When a P_i center in Co [#194] (ferromagnetic, PH3 and H2 partial pressures of 1 bar each, assuming no compound formation) is calculated with r2SCAN on rescaled RPBE geometries (remark: not checked against measurements; this functional tends to overestimate metals' moments), the log₁₀ solubility of P (P/host atomic ratio) at 100 °C is -28.3, the log₁₀ solubility of P (P/host atomic ratio) at 400 °C is -15.1 and the log₁₀ solubility of P (P/host atomic ratio) at 800 °C is -8.8.